formula  system  method  remark  result
OH-terminated α-cristobalite SiO2(101) bearing 4.9 single Si–OH groups per square nanometer  C atom (in C4H10GaO3; bonded to 3 H and C) of the adsorbed product of the step O-GaEt2* + O3 → O-GaEt(CH2CH2-OOOH)* (earlier: GaEt3 binds at O-H and loses Et as C2H6), adsorbate coverage of 0.61 per nm²  r2SCAN ΔSCF on r2SCAN+rVV10 geometries  not checked against measurements; the product may have lower forms  core-level C 1s binding-energy shift (relative to C bonded to 3 H and C in gaseous GaEt3) -0.14 eV; initial-state part of the C 1s shift (relative to C bonded to 3 H and C in gaseous GaEt3) 0.41 eV; final-state (screening) part of the C 1s shift (relative to C bonded to 3 H and C in gaseous GaEt3) -0.55 eV
hydroxylated (0001) surface of wurtzite ZnO with 5.6 bridging OH groups per nm²  C atom (in C9H17N2Zr; bonded to 3 H and N; one of 4 alike) of the adsorbed product of the step O-H* + ZrCp(NMe2)3 → O-Zr(C5H5)(NMe2)2* + HNMe2, adsorbate coverage of 0.92 per nm²  HSE06 ΔSCF on r2SCAN+rVV10 geometries  not checked against measurements; the slab has an unscreened polarization field; the product may have lower forms  core-level C 1s binding-energy shift (relative to C bonded to 3 H and N in gaseous ZrCp(NMe2)3) -2.58 eV